First-principles data

[r2SCAN+U] Cs2KNpF6 (R-3m, no. 166): average volume per atom = 23 Å³/atom
[r²SCAN] Ca2Pd7P4 (Pmn21): average volume per atom = 17 Å³/atom
[r²SCAN] ordered Ta0.25Nb0.75Mo2 (Immm, no. 71): average volume per atom = 16 Å³/atom
[r²SCAN] Y4GaTeS2 (P2/m): average volume per atom = 24 Å³/atom